Simulation summary

Task: estimate the PBEsol result for substitutional lithium in gold [I4/mmm, #139] (+1.6% (001) epitaxial strain, dopant fraction 1/27) (remark: doubtful: the k-mesh, or the interpolation on it, may be too coarse).
Answer: density of states N(E) averaged over approximately EF ± 0.4 eV 0.266 states/eV per atom

Task: estimate the r2SCAN+rVV10 result for a neutral indium vacancy in rock-salt indium monophosphide [Fm-3m, #225] (simulation box of 32 atoms).
Answer: density of states N(E) averaged over approximately EF ± 0.4 eV 0.500 states/eV per atom

Q: What does WC give for CoTc [P4/mmm, #123]?
A: The density of states N(E) averaged over approximately EF ± 0.4 eV is 1.208 states/eV per atom, the alloy formation energy referenced to the Fm-3m phases of technetium and cobalt is 6.904 meV/atom, the orientationally averaged unscreened plasma frequency is 7.043 eV, the in-plane Drude plasma frequency is 7.430 eV, the free-carrier plasma energy in the c direction is 6.199 eV and the orientationally averaged ρλ figure of merit is 4.811 10⁻¹⁶ Ω m².

Task: estimate the AM05 result for a neutral platinum-on-aluminum antisite (13-fold site) in Pt3Zn3Al2 [Pm, #6] (simulation box of 32 atoms).
Answer: density of states N(E) averaged over approximately EF ± 0.4 eV 0.314 states/eV per atom

Q: What does LAK give for SnSi3CGe3 [Pmm2]?
A: The density of states N(E) averaged over approximately EF ± 0.4 eV is 0.112 states/eV per atom.

Q: What does PBE give for sulfur substituting for selenium (next to 3 Cd and 3 Sn) in SnCd2Se2Te [P3m1, #156] (on 1 of 8 sublattice sites)?
A: The density of states N(E) averaged over approximately EF ± 0.4 eV is 0.128 states/eV per atom.

Q: What does LDA give for niobium substituting for hafnium (site 1 of 3) in Hf3MoN4 [Pmn21, #31] (dopant: Nb, 8.33%)?
A: The density of states N(E) averaged over approximately EF ± 0.4 eV is 0.367 states/eV per atom.

Q: What does LDA give for Ti4VCN4 [R3m]?
A: The density of states N(E) averaged over approximately EF ± 0.4 eV is 0.465 states/eV per atom.

Q: What does PBEsol give for a sheet of TaMoS4?
A: The density of states N(E) averaged over approximately EF ± 0.4 eV is 0.428 states/eV per atom.

Task: estimate the r2SCAN result for germanium substituting for silicon (next to 2 Si and 4 Ti) in ordered Zr0.25Ti0.75Si2 [Amm2, #38] (dopant: Ge, 12.5%).
Answer: density of states N(E) averaged over approximately EF ± 0.4 eV 0.270 states/eV per atom

Task: estimate the r2SCAN+rVV10 result for tantalum substituting for tungsten in NbWSe4 [P-3m1, #164] (on 1 of 6 sublattice sites).
Answer: density of states N(E) averaged over approximately EF ± 0.4 eV 0.478 states/eV per atom

Task: estimate the r2SCAN result for a neutral nickel vacancy in nickel(II) aluminate [Fddd, #70] (simulation box of 28 atoms).
Answer: density of states N(E) averaged over approximately EF ± 0.4 eV 0.148 states/eV per atom, spin polarization around the Fermi energy -75.96 %, total magnetization of the cell 8 μB and largest on-site spin moment 1.877 μB

Q: What does LDA give for tantalum substituting for titanium in TiAu4 [I4/m, #87] (dopant: Ta, 16.7%) (remark: doubtful)?
A: The density of states N(E) averaged over approximately EF ± 0.4 eV is 0.531 states/eV per atom.

Task: estimate the PBEsol result for Ba2PtAuAs2 [Amm2, #38] (remark: doubtful).
Answer: density of states N(E) averaged over approximately EF ± 0.4 eV 0.340 states/eV per atom

Q: What does r2SCAN give for LuScOs4 [P63mc, #186]?
A: The density of states N(E) averaged over approximately EF ± 0.4 eV is 0.849 states/eV per atom and the excess enthalpy over a mechanical mixture of P63/mmc LuOs2 and P63/mmc ScOs2 is 2.523 meV/atom.

Q: What does WC give for selenium substituting for nitrogen in Ti3CN2 [P-3m1, #164] (on 1 of 8 sublattice sites) (remark: doubtful: the average over energy may be far from the value at the Fermi level itself, and can even change the other way)?
A: The density of states N(E) averaged over approximately EF ± 0.4 eV is 0.372 states/eV per atom.

Task: estimate the r2SCAN result for ordered TiGa0.5Al0.5 [Cmmm, #65].
Answer: density of states N(E) averaged over approximately EF ± 0.4 eV 0.731 states/eV per atom

Task: estimate the WC result for CrMoN2 [P3m1] (remark: doubtful).
Answer: density of states N(E) averaged over approximately EF ± 0.4 eV 0.585 states/eV per atom

Q: What does PBEsol give for Hf2Ti2CN3 [R-3m, #166]?
A: The density of states N(E) averaged over approximately EF ± 0.4 eV is 0.314 states/eV per atom.

Task: estimate the SCAN result for SrRuO3 [I4/mcm].
Answer: density of states N(E) averaged over approximately EF ± 0.4 eV 0.284 states/eV per atom, spin polarization around the Fermi energy -85.02 % and largest on-site spin moment 1.414 μB
Experimentally, SrRuO3 (perovskite, Pnma) has an ordered moment of 1.4 μB (for Ru, neutron diffraction).

Q: What does optB86b-vdW give for a neutral S vacancy (next to 3 Nb) in NbWS4 [P-6m2] (24-atom cell)?
A: The density of states N(E) averaged over approximately EF ± 0.4 eV is 0.292 states/eV per atom.

Task: estimate the PBE result for LaRu3B2 [P6/mmm, #191].
Answer: density of states N(E) averaged over approximately EF ± 0.4 eV 0.730 states/eV per atom

Task: estimate the PBEsol result for bismuth substituting for selenium (next to 1 Pt and 2 Sn) in SnPtSe4 [P2/m, #10] (on 1 of 16 sublattice sites).
Answer: density of states N(E) averaged over approximately EF ± 0.4 eV 0.277 states/eV per atom

Q: What does r2SCAN+D3(BJ) give for Sc2Ta2GaAs [F222, #22]?
A: The density of states N(E) averaged over approximately EF ± 0.4 eV is 0.385 states/eV per atom.